Calculated properties

When Ac(BH4)3 [Fm-3c, No. 226] is calculated with DFT-r2SCAN, the volume is 13.7 A^3/atom. We ran r2SCAN+rVV10 on K2LiCuCl6 [P2_1/c, No. 14] and found that its volume is 23.4 A^3/atom. We ran r2SCAN+rVV10 on Cs2SrGeCl6 [Fm-3m, No. 225] and found that its volume is 32.2 A^3/atom. We ran DFT-r2SCAN on Ba3Co2Sn7 [Cmmm, No. 65] and found that its volume is 28.0 A^3/atom. When KHgF6 [P-1, No. 2] is calculated with DFT-r2SCAN, the volume is 16.5 A^3/atom. When TlAgCuBr3 [P21/m] is calculated with r2SCAN+rVV10, the volume is 26.9 A^3/atom. We ran DFT-r2SCAN on Rb2Pd3S4 [Fddd, No. 70] and found that its volume is 25.0 A^3/atom. When C40H24N6O8Zn2 [P-1, No. 2] is calculated with r2SCAN+rVV10, the volume is 9.7 A^3/atom.